Simulation summary

At the r2SCAN meta-GGA level, a substitutional phosphorus impurity at the arsenic site in Sc₈CAs₃S₃ [R3̄m, rhombohedral] (1 in 6) shows a unit-cell edge length a of 7.417 Å, a lattice constant c of 18.35 Å, a mean distance between the dopant and its 6 nearest neighbours of 2.601 Å and a ΔV/V (per-atom volumes) of -0.672 %.
According to HSE06 hybrid DFT, a (110)-oriented Y₂PtAg surface [P4/mmm, tetragonal] (5.0 Å film) has a theoretical E_g of 0.00 eV.
At the r2SCAN+SOC level, D019 Ti3Sn [P63/mmc] shows a V/N of 17.8 A^3/atom.
At the rev-vdW-DF2 level, Cu substituting for Ni in BaNi2Al9 [P6/mmm] (1 in 4) shows a near-Fermi-level density of states (DOS, window half-width ≈ 0.4 eV) of 0.372 states/eV per atom.